DFT results

compound, space group, case, theory, remark, result
Mn2B, Fddd, "(010) surface, 3.5 Å film", r²SCAN, -, net magnetic moment 1.98 μB per atom
WSi3O8, Immm, -, HSE, doubtful: it includes the strain energy of another functional's geometry, energy of mixing from SiO2 and WO2 in the P42/mnm structure 177.0 meV/atom
Co3NiAl4, P4/mmm, "V_Al^0 (next to 8 Co), 32-atom cell, from the pure elements", GGA-PBEsol, -, formation energy 3.46 eV
FeAl6, Cmcm, "As_Fe, 1 in 4", r²SCAN, -, lattice constant a 7.534 Å; lattice constant b 6.575 Å; lattice constant c 8.652 Å; mean distance from the doped site to its 10 nearest neighbours 2.787 Å; change in volume per atom 4.699 %
ZnGa4As4S, R3m, -, GGA-PBEsol, -, mean electron effective mass 0.04 electron masses
bcc strontium, -, "(111) surface, 10.8 Å film", GGA-PBEsol, -, density of states within about 0.2 eV of the Fermi level 1.405 states/eV per atom
CrAl, P4/nmm, "(101) surface, 10.6 Å film", GGA-PBEsol, -, density of states within about 0.2 eV of the Fermi level 0.670 states/eV per atom
ordered ZnS0.25Te0.75, P1, "V_S^0, 32-atom cell", HSE, -, calculated widest gap near the Fermi level 2.202 eV; calculated gap between filled and empty levels 2.202 eV
Mg2CdO3, Cc, -, r2SCAN+D3(BJ)-ATM, -, volume 13.0 Å³ per atom
VHfTaO6, P4_2nm, "(100) surface, 4.7 Å film", HSE, -, electron affinity 3.45 eV
Fe4Ir, I4/m, -, PET-OMat-S (machine-learned potential), -, bulk modulus 142 GPa
Co7Ga3, C2/m, "(100) surface, 11.3 Å film", HSE, "doubtful: the cells may differ in a second way, such as a distortion that only some of them made, so their differences needn't come from the stated change", density of states within about 0.2 eV of the Fermi level 0.191 states/eV per atom; spin polarisation near the Fermi level 36.44 %; largest spin moment on one atom 2.042 μB
Pt7Ga2Sn, I4/mmm, "(100) surface, 4.0 Å film", PET-MAD-S 1.6 (machine-learned potential), -, surface energy 1.62 J/m²
TaWSi, Ima2, "(010) surface, 9.0 Å film", PET-MAD-S 1.6 (machine-learned potential), -, surface energy 3.36 J/m²
In2CoNiSb2, R3m, "(11-20) surface, 4.3 Å film", r²SCAN, -, mean distance to the nearest neighbour 2.572 Å; distance between the film's outermost nuclei 2.457 Å; shortest distance between two atoms 2.520 Å
RuAl2, I4/mmm, "Si_Ru, 1 in 9", r²SCAN, -, substitution energy 4.05 eV